Simulation summary

1. the gas-phase oxidative addition Rh(C2H4)Cp + Cl2 → Rh(C2H4)CpCl2: ωB97X-D3(BJ) distance between the formerly bonded Cl atoms in the product 3.27 Å, Mayer bond order of the broken Cl–Cl bond in the product 0.00, interatomic distance of the shorter new Rh-Cl bond in the product 2.32 Å, Mayer BO of the shorter new Rh-Cl bond in the product 0.84, length of the longer newly formed Rh–Cl bond in the product 2.34 Å, product Rh-Cl Mayer bond order, longer of the new bonds 0.85
2. the reactant complex of the gas-phase oxidative addition Ir(EtCp) + Cl2 → Ir(EtCp)Cl2, triplet: ωB97X-D3(BJ) length of the Cl-Cl bond cleaved in the reaction 1.99 Å, Mayer bond order of the chlorine–chlorine bond that breaks during the reaction 1.07, internuclear distance R(Ir–Cl) for the shorter bond formed on going from reactants to products 4.96 Å, Ir–Cl bond order (Mayer) for the shorter of the bonds formed in the reaction 0.00, Ir–Cl distance for the longer bond formed in the reaction 6.88 Å, Mayer bond order of the longer Ir-Cl bond formed in the reaction 0.00